First-principles data

crystal  case  theory  remark  ⁶⁷Zn quadrupole coupling constant (C_Q) [MHz]
amorphous InGaZnO4 with a low mass density of 5.53 g cm⁻³  Zn atom (bonded to 4 O; 2.38 Å from the defect) at an O vacancy holding two H (charge +2; as one H on metal and a hydroxyl; the missing O was bonded to 1 In and 2 Ga; nearest metals Ga at 1.7 Å, In at 2.2 Å, Ga at 2.5 Å, Zn at 3.0 Å and Ga at 3.5 Å)  HSE06 on r²SCAN geometries  such values missed their lab check; a learned potential made the glass  30.1
amorphous In-Ga-Zn oxide (In:Ga:Zn = 1:1:2)  Zn atom (bonded to 4 O at 1.93 to 2.11 Å) (the lower in coupling of 2 such), defect-free, quenched sample 2  LAK on r²SCAN geometries  such values missed their lab check; a learned potential made the glass  -24.8
amorphous In-Zn oxide (In:Zn = 1:3)  Zn atom (bonded to 4 O at 1.93 to 2.34 Å), defect-free, quenched sample 2  HSE06 on r²SCAN geometries  such values missed their lab check; a learned potential made the glass  45.2